{"formula": "Ti3Fe5RuSi3", "sg": "Imm2", "xc": "r²SCAN+rVV10", "enthalpy of formation [eV/atom]": -0.61}
{"formula": "Zr2Se3Te", "sg": "C2/m", "xc": "rVV10", "enthalpy of formation [eV/atom]": -1.19}
{"formula": "W3MoGe2Si6", "sg": "C2/m", "xc": "DFT-PBEsol", "enthalpy of formation [eV/atom]": -0.37}
{"formula": "Sn4S5", "sg": "I4/m", "xc": "DFT-PBEsol", "enthalpy of formation [eV/atom]": -0.43}
{"formula": "Ba2Mn2CoNiP4", "sg": "C222", "xc": "DFT-PBEsol", "enthalpy of formation [eV/atom]": -0.92}
{"formula": "In3Al3NP5", "sg": "P3m1", "xc": "DFT-r2SCAN", "enthalpy of formation [eV/atom]": -0.43}
{"formula": "Sc4CSe2S", "sg": "I-4m2", "xc": "BLYP", "remark": "doubtful: it includes the strain energy of another functional's geometry", "enthalpy of formation [eV/atom]": -1.43}
{"formula": "Sc6Si2C", "sg": "Fm-3m", "xc": "PET-MAD-S 1.6 (machine-learned potential)", "enthalpy of formation [eV/atom]": -0.59}
{"formula": "Ti3Fe", "sg": "Pm-3n", "xc": "MACE-MPA-0 (machine-learned potential)", "enthalpy of formation [eV/atom]": -0.10}
{"formula": "WCo3Al2", "sg": "P4/mmm", "xc": "DFT-HSE06", "remark": "doubtful: it includes the strain energy of another functional's geometry", "enthalpy of formation [eV/atom]": -0.14}
{"formula": "Nb3VS10", "sg": "Pm", "xc": "rVV10", "enthalpy of formation [eV/atom]": -0.78}
{"formula": "Hf2W2C3Si", "sg": "P6_3/mmc", "xc": "DFT-HSE06", "enthalpy of formation [eV/atom]": -0.32}
{"formula": "RhPd5", "sg": "Cmmm", "xc": "DFT-HSE06", "remark": "doubtful: it includes the strain energy of another functional's geometry", "enthalpy of formation [eV/atom]": 0.05}
{"formula": "LaLuCu2O5", "sg": "Cm", "xc": "DFT-r2SCAN", "enthalpy of formation [eV/atom]": -2.39}
{"formula": "RhCo4", "sg": "P-6m2", "xc": "DFT-HSE06", "remark": "doubtful: it includes the strain energy of another functional's geometry", "enthalpy of formation [eV/atom]": -0.06}
{"formula": "GaAlPSb", "sg": "Cm", "xc": "DFT-PBEsol", "enthalpy of formation [eV/atom]": -0.24}
{"formula": "RaGa2Br6", "sg": "R3", "xc": "r²SCAN+D3(BJ)+SOC", "enthalpy of formation [eV/atom]": -1.56}
{"formula": "Li3PSO3", "sg": "Cm", "xc": "RPA@r²SCAN", "remark": "doubtful: it includes the strain energy of another functional's geometry", "enthalpy of formation [eV/atom]": -2.17}
{"formula": "Cs2KMoCl6", "sg": "Fm-3m", "xc": "DFT-r2SCAN", "enthalpy of formation [eV/atom]": -1.90}
{"formula": "InAl2PSb2", "sg": "P3m1", "xc": "rev-vdW-DF2", "remark": "doubtful: it includes the strain energy of another functional's geometry", "enthalpy of formation [eV/atom]": -0.15}
{"formula": "Mg5Zn4", "sg": "I4/mmm", "xc": "PET-MAD-S 1.6 (machine-learned potential)", "enthalpy of formation [eV/atom]": -0.02}
{"formula": "Cd4FeOSe4", "sg": "I-4", "xc": "r²SCAN+rVV10", "remark": "doubtful: it includes the strain energy of another functional's geometry", "enthalpy of formation [eV/atom]": -0.70}
{"formula": "Ta4Mo3Ir", "sg": "Pmmm", "xc": "DFT (LDA)", "enthalpy of formation [eV/atom]": -0.32}
{"formula": "TaNb2Mo3", "sg": "Cmm2", "xc": "DFT-r2SCAN", "enthalpy of formation [eV/atom]": -0.07}
{"formula": "Ni2VP3", "sg": "Pmc21", "xc": "r²SCAN-L", "remark": "doubtful: it includes the strain energy of another functional's geometry", "enthalpy of formation [eV/atom]": -0.53}
{"formula": "ZnSnSbBi", "sg": "R3m", "xc": "DFT-PBEsol", "enthalpy of formation [eV/atom]": 0.08}
{"formula": "CaBi2O4", "sg": "Fdd2", "xc": "MACE-MPA-0 (machine-learned potential)", "enthalpy of formation [eV/atom]": -1.81}
{"formula": "BaLa2O2", "sg": "I4/mmm", "xc": "DFT-r2SCAN", "enthalpy of formation [eV/atom]": -2.46}
{"formula": "Ga5AlN5As", "sg": "P3", "xc": "PET-OMat-S (machine-learned potential)", "enthalpy of formation [eV/atom]": -0.48}
{"formula": "RaF2", "sg": "Fm-3m", "xc": "DFT-HSE06", "enthalpy of formation [eV/atom]": -3.92}
{"formula": "Nb2WSeS5", "sg": "Cm", "xc": "HSE06+D3(BJ)", "remark": "doubtful: it includes the strain energy of another functional's geometry", "enthalpy of formation [eV/atom]": -0.99}
{"formula": "NbRhNi2", "sg": "Pmmn", "xc": "MACE-MPA-0 (machine-learned potential)", "enthalpy of formation [eV/atom]": -0.37}